Computed values

According to PBEsol on HSE06 geometries, the Cl–Ga complex (ClO–GaAl) in alpha-Al2O3 (space group R-3c, rhombohedral) (charge 0, spin 1/2, about C1 symmetry, nucleus: Cl with 3 Al at 2.13 to 2.23 Å and 1 Ga at 2.43 Å, part of the defect, 2.43 Å from the atom with the most spin) (remark: this charge is never the stable one; the isotropic part lacks core polarization; in a test radical the isotropic part was over 25% off the all-electron value) has a ³⁵Cl isotropic HFCC of 33.5 MHz and a ³⁵Cl dipolar hyperfine constant T (A∥ = a_iso + 2T) of 4.97 MHz.
According to r2SCAN on HSE06 geometries, the Cl–Fe complex (ClO–FeGa) in β-Ga2O3 (charge +1, spin 5/2, on the O site with 3 Ga at a mean 1.91 Å and the Ga site with 6 O at a mean 2.00 Å, about C1 symmetry, nucleus: Cl with 2 Ga at 2.27 to 2.40 Å and 1 Fe at 2.40 Å, part of the defect, 2.4 Å from the atom with the most spin) (remark: the isotropic part lacks core polarization; in a test radical the isotropic part was over 25% off the all-electron value) has a ³⁵Cl isotropic HFCC of 8.19 MHz and a ³⁵Cl dipolar hyperfine constant T (A∥ = a_iso + 2T) of 2.58 MHz.
At the DD-PBE0 on HSE06 geometries level, the Cl–Mg complex (ClC–MgSi) in 4H-SiC (4H polytype, charge 0, spin 1/2, on the hexagonal site of C and the quasi-cubic site of Si, about C1 symmetry, nucleus: Cl with 3 Si at 2.21 to 2.47 Å and 1 Mg at 2.32 Å, part of the defect, 2.47 Å from the atom with the most spin) (remark: the isotropic part lacks core polarization) shows a ³⁵Cl isotropic HFCC of 52.4 MHz and a ³⁵Cl dipolar hyperfine constant T (A∥ = a_iso + 2T) of 1.59 MHz.